{"formula": "Ba2ZrTiO6", "sg": "Amm2", "case": "-0.5% [100] uniaxial strain", "xc": "LDA+U", "conduction-band effective mass [m₀]": 0.67}
{"formula": "Al5P2As3", "sg": "R3m", "xc": "GFN1-xTB (tight binding)", "elastic stiffness constant C44 [GPa]": 27.48}
{"formula": "WMoN2", "sg": "P-3m1", "case": "+3% [1-100] uniaxial strain", "xc": "AM05", "DOS within ~0.2 eV of E_F [states/eV per atom]": 0.444, "Fermi velocity averaged over the Fermi surface [10⁵ m/s]": 7.212}
{"formula": "hexagonal close-packed Al", "xc": "RPBE", "density of states at the Fermi level [states/eV per atom]": 0.413}
{"formula": "Zr2S3Se", "sg": "P3m1", "xc": "LDA (VWN)", "conduction-band effective mass [m₀]": 0.62}
{"formula": "TiSiC2", "sg": "P63mc", "case": "on the lattice of HfSiC2", "xc": "r²SCAN", "computed bandgap [eV]": 1.29}
{"formula": "Sn2Cu5Te7", "sg": "C2", "xc": "DFT-LDA", "DOS within ~0.4 eV of E_F [states/eV per atom]": 0.276}
{"formula": "V2Nb3Ta2C7", "sg": "R3m", "xc": "PET-OMat-S (machine-learned potential)", "G_H [GPa]": 178.0, "VRH Young's modulus [GPa]": 443.2, "elastic stiffness constant C11 [GPa]": 514.3, "elastic stiffness constant C12 [GPa]": 168.4, "elastic stiffness constant C13 [GPa]": 187.7, "elastic stiffness constant C33 [GPa]": 488.0}